ordered YRe2Si0.5Ge0.5C (No. 38)
functional: GGA-PBE
remark: doubtful: the cell and its end members may not have kept one structure
mixing energy relative to YRe2SiC and YRe2GeC in the Cmcm structure: -0.645 meV per atom